clean wurtzite ZnO(10-10), ordered monolayer of the amine C12H27N (R-NH2 → RNH2*, R = dodecyl), 2.98 molecules per nm², 1 per cell | r²SCAN+rVV10 on rev-vdW-DF2 geometries (remark: not checked against measurements) | per-molecule reaction energy ΔEr (from the uncoated surface and gaseous reactant, ΔEr < 0 favorable): -2.53 eV
bare Ni(111), ordered monolayer of the phosphonic acid C8H19O3P (R-PO(OH)2 → RPO3* + H2, R = octyl), 3.21 molecules per nm², 1 per cell | rev-vdW-DF2 (remark: not checked against measurements) | per-molecule reaction energy ΔEr (from the uncoated surface and gaseous reactant, ΔEr < 0 favorable): -1.34 eV | SAM formation energy per area vs the unfunctionalized surface and gas-phase precursor (favorable when negative): -4.3 eV/nm² | bare-substrate work function: 5.36 eV
bare Rh(111) substrate, ordered monolayer of the carboxylic acid C12H24O3 (R-COOH → RCOO* + ½ H2, R = 11-hydroxyundecyl), 5.36 molecules per nm², 1 per cell | BEEF-vdW on rev-vdW-DF2 geometries (remark: not checked against measurements) | per-molecule reaction energy ΔEr (from the uncoated surface and gaseous reactant, ΔEr < 0 favorable): -1.30 eV | bare-substrate work function: 5.36 eV
bare Ir(111) substrate, ordered monolayer of the phosphonic acid C12H11O3P (R-PO(OH)2 → RPO3H* + ½ H2, R = biphenyl-4-yl), 5.24 molecules per nm², 2 per cell | BEEF-vdW on rev-vdW-DF2 geometries (remark: not checked against measurements; a thicker slab probably binds a little more strongly) | per-molecule reaction energy ΔEr (from the uncoated surface and gaseous reactant, ΔEr < 0 favorable): -0.67 eV